Computed values

amorphous SiO2 with 4.1 OH per nm², etch step (*O)3Si(OH) + HF(g) → (*O)3SiF + H2O(g) (HF replacing OH), at a site where one Si atom starts bonded to O at 1.59, O at 1.61, O at 1.64, O at 1.65 Å, 1.45 nm² cell | r²SCAN+rVV10 (remark: one patch of a glass that a learned potential made; one site of one small amorphous model; the surface is metastable, as it has a lower form) | Bader charge of the reacting Si atom at the transition state: 3.35 e | Bader charge of the reacting O atom at the transition state: -1.41 e | Bader charge of the reacting F atom at the transition state: -0.80 e | Bader charge of the reacting H atom at the transition state: 0.67 e
β-Si3N4(0001) with 6.0 NH2 and 6.0 NH per nm², etch step (*N)2(*NH)Si(OH) + H2O(g) → (*N)2Si(OH)2···*NH2 (H2O adding across the Si-N back bond (to *NH), with a neighbouring group of the surface as the proton's relay), 1.50 nm² cell | r²SCAN+rVV10 (remark: charges from the smooth valence density) | Bader charge of the reacting Si atom at the transition state: 3.14 e | Bader charge of the reacting O atom at the transition state: -1.48 e